First-principles data

* Mg2NbIr (space group F-43m, #216): N12 (remark: doubtful: it includes the strain energy of another functional's geometry) E_form -0.27 eV/atom
* NiCuAl2 (space group Fm-3m, #225), (110) face, t_film = 4.1 Å: PBEsol density of states N(E) averaged over approximately E_F ± 0.2 eV 0.342 states/eV per atom
* CdI2-type silicon(IV) sulfide, Ni(Si), sublattice concentration 1/9: PBEsol+DMFT maximum long-time d-shell magnetic moment in the paramagnetic phase 0.031 Bohr magnetons, largest instantaneous d-electron local moment 1.029 Bohr magnetons
* Sr2As (space group I4/mmm), (100) surface, 4.8 Å film: HSEsol (remark: doubtful: it includes the strain energy of another functional's geometry) specific surface energy 0.32 J m⁻²
* BaMgPdAl (space group R3m, #160): r2SCAN+SOC density of states N(E) averaged over approximately E_F ± 0.4 eV 0.675 states/eV per atom
* fergusonite lanthanum orthoniobate (space group C2/c, #15), Fe(Nb), sublattice concentration 1/4: PBEsol+SOC total spin moment per cell 2.994 Bohr magnetons, maximum local spin moment 2.114 Bohr magnetons, maximum absolute site-resolved orbital moment m_orb 0.028 Bohr magnetons
* MoGeSi (space group P4/mmm, #123): r2SCAN lattice parameter along the a axis 3.262 Å, lattice constant c 8.011 Å, theoretical density 7.663 g/cm3, mean distance to the closest neighbouring atom 2.622 Å, shortest nearest-neighbor distance 2.552 Å
* Hf4C2SiGe (space group P-6m2), (11-20) surface, 6.5 Å film: r2SCAN (remark: doubtful: the cell's symmetry or starting geometry may have kept it from a lower structure) density of states N(E) averaged over approximately E_F ± 0.2 eV 0.571 states/eV per atom
* Sc4RuRh2Sn (space group R-3m, #166), neutral Sc(Ru), 32-atom simulation cell: LDA density of states N(E) averaged over approximately E_F ± 0.4 eV 0.707 states/eV per atom
* Nb4GeSe8 (space group F-43m, #216), (001) face, t_film = 15.6 Å: PBEsol specific surface energy 0.37 J m⁻²
* RbMgSbBr6 (space group P312, #149), (11-20) face, t_film = 3.5 Å: HSE06 (remark: doubtful: the cell's symmetry or starting geometry may have kept it from a lower structure) computed smallest direct gap 2.865 eV
* ordered In0.5Al0.5N (space group Pmn21, #31), neutral V(N) (site 2 of 4), 32-atom simulation cell: SOGGA11 (remark: doubtful) total spin moment per cell 0.002 Bohr magnetons, maximum local spin moment 0.000 Bohr magnetons
* TaB (space group Cmcm), (100) surface, 6.5 Å film: r2SCAN density of states N(E) averaged over approximately E_F ± 0.2 eV 0.650 states/eV per atom
* Pt2BiTe3 (space group P-3m1), neutral Te-on-Bi antisite, 36-atom cell, from the pure elements: r2SCAN-L (remark: doubtful: it includes the strain energy of another functional's geometry) formation energy -0.31 eV
* Ni2Cu3Al3 (space group P-62m, #189): r2SCAN density of states N(E) averaged over approximately E_F ± 0.4 eV 0.292 states/eV per atom
* AcIrH6 (space group R-3m), Ce substituting for Ac, 1 in 4: PBEsol lattice parameter along the a axis 4.712 Å, lattice constant c 11.82 Å, average distance from the dopant site to its 12 nearest neighbors 2.535 Å, change in average atomic volume -2.795 %